r2SCAN + SOC predicts that ZrCrTe4 [No. 10] has a magnetocrystalline anisotropy constant of 0.083 MJ/m³ and a MAE of 0.089 meV per magnetic atom. DFT (r2SCAN) predicts that ZnAg2Sr5 [No. 140] has an electric field gradient Vzz at Ag of -4.58 ×10²¹ V/m², an EFG asymmetry parameter η at the Ag site of 0.27, an electric field gradient Vzz at Zn of -0.46 ×10²¹ V/m², an EFG asymmetry parameter η at the Zn site of 0.00, a magnitude of the Zn quadrupole coupling constant of 1.36 MHz and a position of the highest-frequency peak in the zinc NQR spectrum of 0.409 MHz. r2SCAN + SOC gives CuAgLa2O2S2 [No. 115] a σaa/τ at zero doping and T = 900 K of 7.4e-05 ×10¹⁸ per Ω m s and an undoped conductivity σ along lattice vector c divided by scattering time τ at 900 K of 3.8e-05 ×10¹⁸ per Ω m s. DFT (r2SCAN) predicts that Pt9CoZr2 [No. 123] has an avg. Bader charge (Zr) of 1.95 e, an avg. Bader charge (Co) of 0.78 e and an avg. Bader charge (Pt) of -0.52 e. DFT (r2SCAN) gives Co3ScC [No. 221] a spin-wave stiffness constant D of 765 meV Å² and an exchange stiffness A of 18 pJ/m. HSE06 + SOC gives an In0.125Al0.875N/In0.25Al0.625Ga0.125N heterostructure, coherently strained to (0001)-oriented GaN (remark: this method failed a lab check: barrier for holes) a valence band offset (In0.125Al0.875N relative to In0.25Al0.625Ga0.125N) of -0.220 eV. In experiments on YVO4 (I41/amd), the band gap is 3.5 eV (host of activated phosphor). r2SCAN with independent particles and G0W0's gap, where absorption reaches 1 per μm predicts that YVO4 [I41/amd] (on the r2SCAN structure) has a calculated optical band gap of 5.33 eV. r2SCAN + SOC predicts that In3CrF6 [P4/mnc] has a magnetocrystalline anisotropy constant of -0.0084 MJ/m³ and a MAE of -0.0091 meV per magnetic atom. r2SCAN + SOC predicts that MoCo2Ru [Pmm2] has a magnetocrystalline anisotropy constant of 0.18 MJ/m³ and a MAE of 0.028 meV per magnetic atom. DFT (r2SCAN) predicts that the 193Ir Mössbauer resonance in Ga4IrRu2 [No. 139] has an iridium quadrupole splitting Δ of 2.55 mm/s, an electric field gradient Vzz at Ir of 16.6 ×10²¹ V/m² and an EFG asymmetry parameter η at the Ir site of 0.00. DFT (r2SCAN) gives RhLa2Ba [No. 160] a ħω_p of 1.72 eV, a √⟨v_F²⟩ of 2.49 ×10⁵ m/s, a bulk resistivity × electron mean free path of 44.5 ×10⁻¹⁶ Ω m², a minimum plasma energy ħω_p of 1.24 eV, a maximum plasma frequency of 1.92 eV and an electrical resistivity times electron mean free path (ρ·λ) for transport along the best axis of 37.5 ×10⁻¹⁶ Ω m². DFT (r2SCAN) predicts that Al4Au3IrLa2 [No. 115] has an electric field gradient Vzz at Ir of -8.68 ×10²¹ V/m² and an EFG asymmetry parameter η at the Ir site of 0.00. r2SCAN+rVV10 with HSE06 band edges gives a Ba substitutional on Cs in CsOH·3H2O [No. 14] a (−1/0) charge transition level above the VBM of 6.51 eV and a (−1/0) charge transition level below the CBM of 0.00 eV. r2SCAN+rVV10 and r2SCAN predicts that Sr4Te3Se [P2/c] has a polaron mass for holes of 0.83 m0. HSE06 + SOC gives holes in zinc sulphide [No. 156] a S (300 K, doping 1e+18 cm⁻³) of 542 μV K⁻¹, a S (300 K, doping 1e+19 cm⁻³) of 347 μV K⁻¹ and a S (300 K, doping 1e+20 cm⁻³) of 172 μV K⁻¹. DFT (r2SCAN) predicts that the 197Au Mössbauer resonance in AuCoTa [No. 63] has a gold quadrupole splitting Δ of -1.66 mm/s, an electric field gradient Vzz at Au of -15.5 ×10²¹ V/m² and an EFG asymmetry parameter η at the Au site of 0.21. In the lab, Sb2S3 (Pnma) shows a formation enthalpy of -151.4 kJ/mol, or -0.3138 eV/atom (stibnite, 298.15 K). revTPSS gives stibnite antimony sulfide a ΔHf of -0.30 eV atom⁻¹. DFT (r2SCAN) predicts that the 197Au Mössbauer resonance in AuSiF6 [No. 2] has a gold quadrupole splitting Δ of -2.72 mm/s, an electric field gradient Vzz at Au of -25.4 ×10²¹ V/m² and an EFG asymmetry parameter η at the Au site of 0.23. r2SCAN with HSE06 band edges gives an O vacancy in zircon-type calcium chromate (remark: further charges may be stable) a (+1/+2) charge transition level above the VBM of 1.83 eV, a (+1/+2) charge transition level below the CBM of 1.86 eV, a (0/+1) charge transition level above the VBM of 3.02 eV and a (0/+1) charge transition level below the CBM of 0.68 eV. r2SCAN with HSE06 band edges gives a Nb substitutional on Sn in SnBiSbO6 [No. 149] (remark: further charges may be stable) a (0/+1) charge transition level below the CBM of 0.87 eV. DFT (r2SCAN) gives WCa2BaN4 [No. 31] a polaron mass for holes of 5.7 m0. r2SCAN + SOC gives NiCoFe2N [No. 123] a Ni orbital magnetic moment (spin quantization axis along a) of 0.011 μ_B. DFT (r2SCAN) gives BiSnTi6 [No. 200] a paramagnetic Curie–Weiss temperature of 230 K. DFT (r2SCAN) predicts that Al2Ca6O [No. 12] has a ΔHf of -0.81 eV atom⁻¹. DFT (r2SCAN) gives the 193Ir Mössbauer spectrum of TaVIrPt [Pmmm] an iridium quadrupole splitting Δ of -1.20 mm/s, an electric field gradient Vzz at Ir of -7.77 ×10²¹ V/m² and an EFG asymmetry parameter η at the Ir site of 0.04. In experiments on ZrCl3 (phase not stated), the formation enthalpy is -170.7 kcal/mol, or -1.851 eV/atom (298 K). r2SCAN+rVV10 predicts that ZrCl3 [P63/mcm] has a ΔHf of -2.11 eV atom⁻¹. In experiments on Si (Fd-3m), the defect level below the conduction band is 0.2 eV (for H, donor, bond-centred site, approximate), the defect level below the conduction band is 0.16 eV (for H, donor, DLTS) and the defect level below the conduction band is 0.6 eV (for H, acceptor (0/-), isolated atomic hydrogen). hybrid DFT (HSE06) predicts that a H substitutional in c-silicon has a (0/+1) charge transition level above the VBM of 0.35 eV, a (0/+1) charge transition level below the CBM of 0.79 eV, a (−1/0) charge transition level above the VBM of 0.85 eV and a (−1/0) charge transition level below the CBM of 0.29 eV. r2SCAN with HSE06 band edges predicts that a Nb substitutional on Mo in barium trimolybdate [No. 14] (Wyck. 4e, frac. coords 0.33 0.65 0.63, defect's lowest-energy growth limit) (remark: further charges may be stable) has a ΔHf (EF = E_VBM + Eg/2) of 1.39 eV. r2SCAN with HSE06 band edges gives a Mn substitutional on Cu in Cu3Ag3P2S8 [No. 1] (lattice site 1a (0.49 0.86 0.75), growth environment most favourable for its incorporation) a ΔHf (EF = E_VBM + Eg/2) of 1.00 eV. r2SCAN+rVV10 predicts that K2Pd3Se4 [Fddd] has a 298 K rms displacement ⟨u_c²⟩^(1/2) of potassium atoms of 0.152 angstrom and a 298 K rms displacement ⟨u_c²⟩^(1/2) of palladium atoms of 0.125 angstrom. r2SCAN + SOC predicts that MnTiAs [No. 62] has a Ti orbital magnetic moment (spin quantization axis along a) of -0.019 μ_B, a Mn orbital magnetic moment (spin quantization axis along a) of 0.027 μ_B, a Ti orbital moment for magnetization along the b axis of -0.019 μ_B and a Mn orbital moment for magnetization along the b axis of 0.025 μ_B. r2SCAN + SOC gives TiFeNi6 [P4/mmm] a magnetocrystalline anisotropy constant of 0.12 MJ/m³, a MAE of 0.065 meV per magnetic atom, a μ₀H_a of 0.42 T, a dimensionless magnetic hardness (κ) of 0.55 and a theoretical maximum energy product of 95 kJ/m³.